DFT results

Task: estimate the PET-OMat-S (machine-learned potential) result for ScTlGeCl6 (P312).
Answer: G_Hill 5.51 GPa, VRH-averaged elastic modulus E 14.86 GPa, second-order elastic constant C11 32.38 GPa, second-order elastic constant C12 20.96 GPa, second-order elastic constant C13 11.17 GPa and second-order elastic constant C33 14.55 GPa

Task: estimate the HSE06 result for a (100) film of TlHF₂ (roughly 9 angstroms thick, using the ordered phase's crystallographic axes, outermost fluorine atoms replaced by chlorine).
Answer: ionisation energy 7.93 eV

Task: estimate the r2SCAN result for a neutral C interstitial in Y4Zn3Al (Pmmm) (32-atom cell).
Answer: largest host-atom relaxation distance 0.154 Å

Task: estimate the vdW-DF-C09 result for the (010) face of orthorhombic W₄Mo₄Cr (Fmmm, No. 69) (slab thickness = 18.7 Å) (remark: doubtful: it includes the strain energy of another functional's geometry).
Answer: surface energy γ 3.89 J/m2

Task: estimate the PBEsol result for Ag at the Au position (next to 2 Au, 2 In and 6 Ni) in monoclinic Ni₂Au₂In (C2/c, No. 15) (1 out of 12).
Answer: density of states within about 0.4 eV of the Fermi energy 0.665 states/eV per atom

Task: estimate the HSE06 result for orthorhombic Pt₄TiSi₃ (Cmm2, No. 35).
Answer: theoretical electronic band gap 0.00 eV

Task: estimate the WC result for trigonal Ca₂PdAu₃In₂ (P3m1, No. 156).
Answer: density of states within about 0.4 eV of the Fermi energy 0.432 states/eV per atom

Q: What does MS1 give for a neutral Ca vacancy in a sheet of Ca2MnBr6 (27-atom cell)?
A: The total magnetic moment per cell is 13 μ_B and the largest on-site spin moment is 4.528 μ_B.

Q: What does HSE06 give for the (110) face of CsCl-type LuCd (slab thickness = 10.2 Å)?
A: The density of states within about 0.2 eV of the Fermi energy is 0.842 states/eV per atom.

Q: What does r2SCAN give for the (11-20) face of trigonal IrCo₃Ni₂ (P3m1, No. 156) (slab thickness = 6.4 Å)?
A: The density of states within about 0.2 eV of the Fermi energy is 0.850 states/eV per atom, the spin polarization ratio near the Fermi energy is -53.93 % and the largest on-site spin moment is 2.161 μ_B.

Task: estimate the r2SCAN result for neutral interstitial C in monoclinic HfZrCoSi₂ (C2/m, No. 12) (30-site supercell).
Answer: largest host-atom relaxation distance 0.469 Å

Q: What does HSE06 give for the (10-11) face of rhombohedral Ir₄Rh (R-3m, No. 166) (slab thickness = 4.7 Å) (remark: doubtful: it includes the strain energy of another functional's geometry)?
A: The surface energy γ is 3.09 J/m2.

Task: estimate the r2SCAN result for the (100) face of orthorhombic Pb₄S₃Se (Pmmn, No. 59) (slab thickness = 8.4 Å).
Answer: ionisation energy 4.73 eV

Task: estimate the LDA result for MnAu2Ga (Fm-3m).
Answer: density of states within about 0.2 eV of the Fermi energy 0.406 states/eV per atom, Fermi-surface average of vF 7.609 10⁵ m/s, spin polarization ratio near the Fermi energy -16.15 % and largest on-site spin moment 3.630 μ_B

Task: estimate the HSE06 result for trigonal Li₆Sn₂SiF₁₈ (P3, No. 143).
Answer: theoretical density 3.576 g/cm3, average nearest-neighbour interatomic distance 1.883 Å, cell parameter a 8.626 Å, lattice parameter c 4.678 Å, mean Sn–neighbor distance (6 nearest neighbors) 1.967 Å and mean Si–neighbor distance (6 nearest neighbors) 1.696 Å

Q: What does r2SCAN+SOC give for the (100) face of orthorhombic Cu₂SnTe₃ (Imm2, No. 44) (slab thickness = 4.3 Å)?
A: The theoretical minimum direct band gap is 0.472 eV.

Task: estimate the MACE-MPA-0 (machine-learned potential) result for a neutral Mo vacancy in tetragonal TaWMo₂ (P4/mmm, No. 123) (32-atom supercell, elemental reference states).
Answer: E_form 3.52 eV

Q: What does rev-vdW-DF2 give for Sn substituting for Nb in Nb3Te4 (P63/m) (1 in 12)?
A: The density of states within about 0.4 eV of the Fermi energy is 0.487 states/eV per atom.

Q: What does r2SCAN give for Mg at the Ag position in orthorhombic NaAgO (Cmme, No. 67) (1 out of 8)?
A: The theoretical largest spacing between adjacent energy levels near the Fermi level is 1.070 eV and the theoretical E_LUMO − E_HOMO is 0.000 eV.

Q: What does HSE06 give for the (100) face of monoclinic CsCdInP₂ (C2/m, No. 12) (slab thickness = 13.7 Å)?
A: The ionisation energy is 3.92 eV.

Q: What does HSEsol give for the (11-20) face of rhombohedral Al₂PSb (R3m, No. 160) (slab thickness = 4.1 Å)?
A: The theoretical electronic band gap is 2.43 eV.

Task: estimate the PBEsol result for the (110) face of monoclinic Hg₂As₃Br (C2/c, No. 15) (slab thickness = 12.1 Å).
Answer: ionisation energy 5.56 eV

Task: estimate the mBEEF result for Se at the S position (next to 2 Hg and 2 Zn) in monoclinic MgHg₃Zn₂S₆ (Cm, No. 8) (1 out of 18) (remark: doubtful: it includes the strain energy of another functional's geometry).
Answer: ΔE_sub 0.13 eV

Task: estimate the EV93 result for a neutral Sn vacancy (site 3 of 3) in monoclinic Sn₃Ge₇Si₆ (Cm, No. 8) (32-site supercell).
Answer: density of states within about 0.4 eV of the Fermi energy 0.131 states/eV per atom

Q: What does r2SCAN+SOC give for a neutral Ag vacancy in tetragonal AuAg₂In (I4/mmm, No. 139) (36-atom supercell, elemental reference states) (remark: doubtful: it includes the strain energy of another functional's geometry)?
A: The E_form is 0.42 eV.

Q: What does SevenNet-0+D3(BJ) (machine-learned potential) give for InGaAl4Se6 (Cm)?
A: The B0 is 21 GPa.

Q: What does HSE06+D3(BJ) give for P at the Se position (site 6 of 6) in trigonal TiSnTaSe₆ (P3m1, No. 156) (1 out of 24)?
A: The density of states within about 0.4 eV of the Fermi energy is 0.208 states/eV per atom.

Q: What does r2SCAN give for the (001) face of orthorhombic SnS (tin monosulfide) (P2₁2₁2₁, No. 19) (slab thickness = 8.3 Å) (remark: doubtful: it includes the strain energy of another functional's geometry)?
A: The surface energy γ is 0.24 J/m2.

Task: estimate the r2SCAN+D3(BJ) result for a neutral P vacancy (site 2 of 4) in orthorhombic InAl₄P₄As (Imm2, No. 44) (30-site supercell).
Answer: total magnetic moment per cell 1 μ_B and largest on-site spin moment 0.063 μ_B

Q: What does RPA@r2SCAN give for cubic ScAl₃N₄ (P-43m, No. 215)?
A: The formation energy referenced to the F-43m phases of AlN and ScN is 95.23 meV atom⁻¹.

Task: estimate the r2SCAN result for Au at the Ni position (site 2 of 3) in orthorhombic Y₂Ni₄ZnAs₃ (C222, No. 21) (1 out of 12).
Answer: cell parameter a 5.670 Å, length of lattice vector b 5.693 Å, lattice parameter c 9.840 Å, avg. dopant–NN distance (4 neighbors) 2.576 Å and volume change per atom 2.174 %

Task: estimate the HISS result for Mg at a substitutional site in cubic Ni (nickel) (Fm-3m, No. 225) (1 out of 27) (remark: doubtful: the cell isn't fully relaxed).
Answer: density of states within about 0.4 eV of the Fermi energy 0.263 states/eV per atom, spin polarization ratio near the Fermi energy -41.83 %, total magnetic moment per cell 22.38 μ_B and largest on-site spin moment 1.093 μ_B